Calculated properties

1. Lu-doped anatase TiO2 with 1 Lu on the Ti sublattice and 1 H at interstitial sites per 16 f.u., most stable arrangement identified, cell fully relaxed at 0 GPa: DFT (LDA) (remark: the same calculation in r2SCAN+rVV10 missed its lab check; the rutile cell can't hold a distortion that may lower it; these methods wrongly put other TiO2 phases below rutile) relative phase energy E − E(rutile) -22.3 meV per formula unit
2. α-PbO2-type TiO2 with 1 La and 1 Sb both substituting for Ti per 16 formula units, most stable arrangement identified, cell fully relaxed at 0 GPa: r2SCAN+rVV10 (remark: this method missed its lab check; the rutile cell is partly reconstructed; the rutile cell can't hold a distortion that may lower it; the α-PbO2-type cell is partly reconstructed; these methods wrongly put other TiO2 phases below rutile; the α-PbO2-type cell's phonons weren't tested) relative phase energy E − E(rutile) -62.3 meV per formula unit